Calculated properties

SrH4O2Br2 (C2/m) / DD-RSH-CAM / theoretical energy gap 8.44 eV
SiBi4Te7 (P-3m1), at 8 GPa / DFT-HSE06 / theoretical energy gap 0.25 eV
ordered Mg0.25Cd0.5Zn0.25S (P-42m), on the lattice of MgCd2ZnSe4 / DFT-HSE06 / theoretical energy gap 2.36 eV
Sr2Ti2Sb2OF2 (I4/mmm), -1% biaxial strain in the (001) plane / TPSS / theoretical energy gap 0.00 eV
InAu2Sb (P4/mmm) / rSCAN / theoretical energy gap 0.00 eV
Ta3Cr2Rh (P4/mmm), on the lattice of Ta3Mo2Rh / MS-PBEl / theoretical energy gap 0.00 eV
Mg2AuInS4 (Amm2) / HLE17 / theoretical energy gap 0.17 eV
Mg2ZnBN3 (P63/mmc), -0.75% biaxial strain in the (0001) plane / DFT-HSE06 / theoretical energy gap 2.14 eV
Ga2O3 (Pbcn) / PBE0 / theoretical energy gap 5.01 eV [observed: Ga2O3 (C2/m): band gap 4.9 eV (bulk)]
RbKZnS (F-43m) / DD-r²SCANH / theoretical energy gap 3.01 eV
ordered Sc4Sn0.5Ge1.5N (Amm2) / r²SCAN+SOC / theoretical energy gap 0.00 eV
Ba5ZnCd5 (Amm2), +2% biaxial strain in the (001) plane / DFT-PBEsol / theoretical energy gap 0.00 eV
Mn14CrCo (P4/mmm) / PBEsol+DMFT / theoretical energy gap 0.00 eV
CoPt2Fe (P4/mmm) / PBEsol+DMFT / theoretical energy gap 0.00 eV
PbTaNO2 (P4mm) / HISS+SOC / theoretical energy gap 2.14 eV
Sr2SnS3 (Immm) / B3LYP / theoretical energy gap 2.61 eV